First-principles data

| Formula | Space group | Theory | Remark | Formation energy [eV/atom] |
|---|---|---|---|---|
| Pb4SSe3 | Pmm2 | DFT-PBE | doubtful: it includes the strain energy of another functional's geometry | -0.55 |
| Zr4Se3Te5 | Pm | DFT-PBE | doubtful: it includes the strain energy of another functional's geometry | -1.04 |